crystal & space group & case & method & remark & isotropic ²⁹Si hyperfine coupling a [MHz] & axial ²⁹Si hyperfine coupling b (A∥ = a + 2b) [MHz] \\
\hline
diamond cubic Si & - & Bi-Zn pair (BiSi–ZnSi), charge 0, spin 1/2, about Cs symmetry, nucleus: Si with 1 Zn at 2.33 Å and 3 Si at 2.33 to 2.35 Å, 4.03 Å from the atom with the most spin, mean of 2 alike & PBEsol on HSE06 geometries & probably depends on the cell's size; rough, as it's sensitive to the k-mesh; the isotropic part lacks core polarization & -5.86 & -4.18 \\
alpha-Al2O3 & R-3c & Si on Al's site next to Si on Al's site, charge -1, spin 1/2, about C3 symmetry, nucleus: Si with 3 O at 1.63 Å and 1 Si at 2.15 Å, part of the defect, 2.15 Å from the atom with the most spin & HSE06 hybrid DFT & this charge is never the stable one; the isotropic part lacks core polarization & -7.47 & -1.17 \\
alpha-quartz SiO2 & P3221 & C on Si's site next to Zr on Si's site, charge -1, spin 1/2, about C1 symmetry, nucleus: Si with 4 O at 1.61 to 1.63 Å, 2.57 Å from the atom with the most spin & PBEsol on HSE06 geometries & a lower, rearranged state exists; the isotropic part lacks core polarization & -7.08 & -1.46 \\
3C-SiC & F-43m & Mg on Si's site, 3C polytype, charge +1, spin 3/2, about Td symmetry, nucleus: Si with 4 C at 1.88 to 1.89 Å, 3.42 Å from the atom with the most spin, mean of 12 alike & r²SCAN on HSE06 geometries & the isotropic part lacks core polarization & 1.73 & -0.11 \\
zinc-blende Si$_{0.5}$Ge$_{0.5}$ & - & Zn atom occupying a Si lattice site (ZnSi), an ordered alloy, charge 0, spin 1, about C3v symmetry, nucleus: Si with 4 Ge at 2.37 to 2.41 Å, 2.37 Å from the atom with the most spin, mean of 3 alike & r²SCAN on HSE06 geometries & probably depends on the cell's size; the isotropic part lacks core polarization & 1.31 & -0.57 \\
C & Fd-3m & N on C's site next to Si on C's site, charge 0, spin 1/2, about Cs symmetry, nucleus: Si with 1 N at 1.65 Å and 3 C at 1.73 to 1.74 Å, part of the defect, 2.7 Å from the atom with the most spin & DD-PBE0 on HSE06 geometries & the isotropic part lacks core polarization & 0.85 & -0.59 \\
beta-Si3N4 & P63/m & Nb on Si's site, charge -1, spin 1, about Cs symmetry, nucleus: Si with 4 N at 1.66 to 1.76 Å, 3.03 Å from the atom with the most spin, mean of 2 alike & r²SCAN on HSE06 geometries & the isotropic part lacks core polarization & -17.1 & -0.91 \\
monoclinic HfO$_{2}$ & P2$_{1}$/c & Si-Ti pair (SiHf–TiHf), charge -1, spin 1/2, about C1 symmetry, nucleus: Si with 4 O at 1.65 to 1.73 Å and 1 Ti at 2.83 Å, part of the defect, 2.83 Å from the atom with the most spin & PBEsol on HSE06 geometries & the isotropic part lacks core polarization & -16.5 & -0.48 \\
HfSiO4 & I41/amd & B on Si's site next to a vacancy of O, charge 0, spin 1/2, about Cs symmetry, nucleus: Si with 4 O at 1.62 to 1.64 Å, 2.95 Å from the atom with the most spin & DD-PBE0 on HSE06 geometries & the isotropic part lacks core polarization & -34.0 & -0.86 \\
ZrSiO$_{4}$ & I4$_{1}$/amd & F-Y pair (FO–YZr), charge +1, spin 1/2, about C1 symmetry, nucleus: Si with 4 O at 1.60 to 1.67 Å, 1.67 Å from the atom with the most spin & PBEsol on HSE06 geometries & the isotropic part lacks core polarization & 14.5 & -0.42 \\